Compound  Symmetry  System  Theory  Remark  Result
Mn2Ti7(001)  C2/m, monoclinic  17.9 Å film  SevenNet-0 (machine-learned potential)  -  surface energy γ 1.76 J/m2
Mg3RhZn8  Cm, monoclinic  neutral Zn vacancy (VZn) (site 2 of 4), 36-atom cell  DFT-PBEsol  -  DOS within ~0.4 eV of EF 0.244 states/eV per atom
Au4Bi2Ge(110)  P21/m, monoclinic  9.0 Å film  DFT-PBEsol  -  vacuum work function 4.20 eV
La2O6ScTi(010)  P21/c, monoclinic  8.5 Å film  DFT-HSE06  -  average nearest-neighbor distance 2.074 Å; geometric slab thickness excluding atomic radii 7.541 Å; shortest interatomic contact 1.854 Å
delafossite AgInO2  -  Cr at the Ag position (CrAg), 14.3% Cr  DFT-PBEsol  doubtful: the moment doesn't fit the electron count, so bands are partly filled on this k-mesh  total spin magnetic moment of the cell 4.793 μB; largest local spin magnetic moment μ_spin 3.256 μB
Ni2Cu7  P-62m  -  WC  -  DOS within ~0.4 eV of EF 0.682 states/eV per atom
Ca4Ag2CN  Amm2  -  vdW-DF3-opt2  -  DOS within ~0.4 eV of EF 0.407 states/eV per atom
Ba2CI2N2(010)  C2/m, monoclinic  7.1 Å film  HISS  -  calculated smallest valence-to-conduction band gap at the same k-point 4.486 eV
B4Y  P4/mbm, tetragonal  P at the B position (PB) (site 1 of 3), 1 in 32  r2SCAN+SOC  -  substitutional energy 3.58 eV
D019 GeMn3  -  W at the Ge position (WGe), 1 in 6  PBEsol+DMFT  -  largest long-lived d-shell local moment in the paramagnetic state 2.894 μB; largest instantaneous d-shell magnetic moment 3.234 μB
ordered Sn0.75Ge0.25O2  Pmmm, orthorhombic  neutral Sn vacancy (VSn) (site 1 of 3), 24-atom cell  SCAN  -  calculated widest DOS gap near the Fermi level EF 0.898 eV; calculated E_LUMO − E_HOMO 0.000 eV
L12 TaCo3  Pm-3m  -  PBEsol+DMFT  -  largest long-lived d-shell local moment in the paramagnetic state 0.213 μB; largest instantaneous d-shell magnetic moment 1.439 μB
Co4InSe8  I-4m2, tetragonal  S at the Se position (SSe) (3-fold site), 1 in 16  DFT-r2SCAN  -  DOS within ~0.4 eV of EF 0.555 states/eV per atom
ordered AlAs0.6Sb0.4(010)  Cm, monoclinic  6.2 Å film  PET-OMat-S+D3(BJ) (machine-learned potential)  -  surface energy γ 0.86 J/m2
Hf2MgNi2  -  (100)-oriented film, about 7 Å thick (on the ordered crystal's own axes), with Zr for the outermost Hf  DFT-PBEsol  -  average nearest-neighbor distance 2.551 Å; out-of-plane distance between the outermost atoms 5.742 Å; separation between a replacement atom and the closest atom in the rest of the thin film 2.521 Å
SSeTeZn3(100)  Imm2, orthorhombic  10.1 Å film  r2SCAN+D3(BJ)  -  EA 3.49 eV